Simulation summary

Compound & Symmetry & Case & Method & Remark & Result & lab value \\
\hline
SnZnRh & F$\bar{4}$3m, #216 & (110) facet, t$_{film}$ = 6.4 Å & hybrid DFT (HSE06) & doubtful & density of states within about 0.2 eV of the Fermi energy 0.633 states/eV per atom & - \\
SnAu$_{4}$Ca$_{3}$ & R$\bar{3}$m, #166 & $\mathrm{V_{Ca}}^{0}$ (14-fold site), relative to the pure elements, supercell of 32 atoms & r2SCAN-L & doubtful: it includes the strain energy of another functional's geometry & E$_{f}$ 1.98 eV & - \\
Nb$_{5}$Ba$_{2}$O$_{9}$ & P4/mmm, #123 & $\mathrm{Hf_{Nb}}$ (4-fold site), Hf doping level: 10% & AM05 & - & density of states within about 0.4 eV of the Fermi energy 0.243 states/eV per atom & - \\
MgFe$_{2}$MnN & P4/mmm, #123 & - & DFT (r2SCAN) & - & magnetization M 1.64 μ_B/atom & - \\
Ru2Ge3 & P-4c2 & - & TASK & - & calculated band gap E$_{g}$ 0.41 eV & band gap 0.34 eV (tetragonal high-temperature phase, high-temperature phase, gap derived from resistivity, resistivity vs temperature) \\
SnCoK₂O₄ & I4̄ & - & DFT (r2SCAN) & - & unit-cell edge length a 5.946 Å; c 7.377 Å & - \\
In$_{2}$AuNi & - & slab cut parallel to the (11$\bar{2}$0) plane, thickness ≈ 8 Å & PBEsol+DMFT & - & calculated band gap E$_{g}$ 0.00 eV & - \\
FeMn$_{2}$Sr$_{3}$O$_{9}$ & P3m1, #156 & $\mathrm{Na_{Sr}}$ (site 2 of 3), sublattice concentration 1/9 & DFT (r2SCAN) & - & spin polarisation near the Fermi level 39.27 %; total magnetization of the cell 11 Bohr magnetons; largest local magnetic moment (spin contribution) 2.906 Bohr magnetons & - \\
stannite CZGeS & I$\bar{4}$2m, #121 & $\mathrm{Cr_{Ge}}$, sublattice concentration 1/5 & hybrid DFT (HSE06) & - & unit-cell edge length a 5.310 Å; c 10.69 Å; average distance from the dopant site to its 4 nearest neighbors 2.225 Å; change in cell volume per atom -0.313 % & - \\
MoNb$_{2}$Zr & P4/mmm, #123 & (110) facet, t$_{film}$ = 6.8 Å & DFT (r2SCAN) & - & density of states within about 0.2 eV of the Fermi energy 1.181 states/eV per atom & - \\
Co$_{3}$FeV$_{4}$Ta$_{4}$ & P422, #89 & - & hybrid DFT (HSE06) & - & calculated band gap E$_{g}$ 0.00 eV & - \\
CeTeCl & - & (001) film, about 8 Å thick, with S for the outermost Te & hybrid DFT (HSE06) & - & largest local magnetic moment (spin contribution) 0.993 Bohr magnetons & - \\
MgCa$_{2}$Ba & P4/mmm, #123 & (110) facet, t$_{film}$ = 8.3 Å & MS-PBEl & - & work function 2.37 eV & - \\
V2ZnN & P63/mmc & (10-10) surface, 12.4 Å film & hybrid DFT (HSE06) & - & work function 4.09 eV & - \\
Sn$_{2}$Ca$_{4}$N & - & slab cut parallel to the (001) plane, thickness ≈ 7 Å, indices referred to the ordered cell & hybrid DFT (HSE06) & - & density of states within about 0.2 eV of the Fermi energy 0.489 states/eV per atom & - \\
Sn$_{2}$Ir$_{2}$Ce & P4/nmm, #129 & - & HISS & - & density of states within about 0.2 eV of the Fermi energy 0.405 states/eV per atom; spin polarisation near the Fermi level -1.55 %; largest local magnetic moment (spin contribution) 1.011 Bohr magnetons & - \\
Zn$_{3}$S$_{2}$Te & P6$_{3}$mc, #186 & (10$\bar{1}$0) facet, t$_{film}$ = 3.4 Å & HSE03+SOC & - & calculated minimum direct band gap 1.839 eV & - \\
YRuSi & P4/nmm & (100) surface, 14.6 Å film & r2SCAN+SOC & - & density of states within about 0.2 eV of the Fermi energy 0.722 states/eV per atom & - \\
Ta8Pd & - & (100) film, about 10 Å thick, with Nb for the outermost Ta & DFT (r2SCAN) & - & density of states within about 0.2 eV of the Fermi energy 1.044 states/eV per atom & - \\
Cu$_{5}$Au & P$\bar{6}$2m, #189 & $\mathrm{V_{Cu}}^{0}$ (next to 2 Au and 10 Cu), 36 atoms/cell & r2SCAN+D3(BJ) & - & density of states within about 0.4 eV of the Fermi energy 0.284 states/eV per atom & - \\
Cu$_{12}$Pt$_{3}$Ni & Im$\bar{3}$m, #229 & - & DFT (r2SCAN) & - & cell volume per atom 12.2 A^3/atom & - \\
Mo2SeTe3 & - & neutral Te vacancy (site 2 of 3) in a sheet, 36-atom cell, from the pure elements & DFT (PBEsol) & doubtful & E$_{f}$ 1.65 eV & - \\
Bi$_{3}$Te$_{2}$Se$_{2}$ & C2/m, #12 & - & DFT (r2SCAN) & - & ΔH$_{f}$ -0.27 eV/atom & - \\
SnLa$_{2}$MgO$_{6}$ & R$\bar{3}$, #148 & - & DD-RSH-CAM & - & calculated widest DOS gap near the Fermi level E$_{F}$ 7.056 eV; calculated energy of the lowest unoccupied state relative to the highest occupied state 7.056 eV & - \\